Compound, Symmetry, Method, Result
Ga3RuZr2, #194, DFT (r2SCAN), mean Bader basin volume (Zr) 15.6 Å³; mean Bader basin volume (Ru) 20.7 Å³; mean Bader basin volume (Ga) 16.0 Å³
Cs3KSb2O5, Cm, r2SCAN+rVV10, calculated least direct gap with spin-orbit coupling 2.72 eV
Au2Si, #225, DFT (r2SCAN), elastic constant (C11) 175 GPa; elastic constant (C12) 111 GPa; elastic constant (C44) 31.8 GPa
V2OF5, #7, r2SCAN+U, hole mass (at 12° from a) 5.1 m_e; hole mass (at 12° from the normal to the ab plane) 6.5 m_e; hole mass (along b) 20 m_e
GdMgCuAs2, P3m1, DFT (r2SCAN), calculated least direct gap 0.76 eV
NbMnBa2O6, #15, r2SCAN+U, mean Bader charge (Ba) 1.59 e; mean Bader charge (Mn) 1.84 e; mean Bader charge (Nb) 2.79 e; mean Bader charge (O) -1.30 e
In6ZnK, #123, DFT (r2SCAN), quadrupole coupling size (Zn) 0.257 MHz; highest NQR line (Zn) 0.077 MHz
Ruddlesden-Popper Cd2Rb3Cl7, -, hybrid DFT (HSE06), calculated least direct gap 4.52 eV; calculated band gap with spin-orbit coupling 3.92 eV
CuAl3, Pnma, DFT (r2SCAN), permittivity at 633 nm (ε1) -28; permittivity at 633 nm (ε2) 44
Nb6ZrCl18, #148, r2SCAN+rVV10, formation energy -1.73 eV per atom
LaZn3Ga, I4mm, DFT (r2SCAN), absorption of a small sphere in water (400 to 700 nm) 16 μm²/μm³; absorption of a small sphere in water (700 to 1350 nm) 6.5 μm²/μm³
CaPb, P4/mmm, DFT (r2SCAN), mean Bader basin volume (Ca) 15.8 Å³; mean Bader basin volume (Pb) 43.0 Å³
CeMgZn2, Fm-3m, DFT (r2SCAN), interband ε2 (3 eV) 14; interband ε2 (5 eV) 5.7
UBaKCl6, #163, r2SCAN+U, net magnetic moment 0.33 μB per atom
Y2SiB3, Fmmm, DFT (r2SCAN), states at the Fermi level 0.25 per eV per atom
Pt9In2Sn, P4/mmm, DFT (r2SCAN), interband ε2 (3 eV) 15; interband ε2 (5 eV) 6.9